DFT results

According to r²SCAN, an O atom (bonded to 2 In and 1 Ga; 2.97 Å from the defect) at an O vacancy holding one H (charge +1; as H on metal; the missing O was bonded to 2 In and 1 Ga; nearest metals In at 2.1 Å, In at 2.2 Å, Ga at 2.9 Å, Zn at 3.8 Å and Zn at 4.1 Å) in InGaZnO4 in a low-density amorphous state at 5.53 g/cm³ (remark: not checked against measurements; a learned potential made the glass; without the cell's charged background, about 0.2 eV higher per unit of positive charge; with the core hole its sign may differ) has an initial-state O 1s core-level binding energy shift relative to the O average in the defect-free film of 0.03 eV and an initial-state O 1s core-level binding energy shift relative to the same atom in the defect-free structure of 0.07 eV.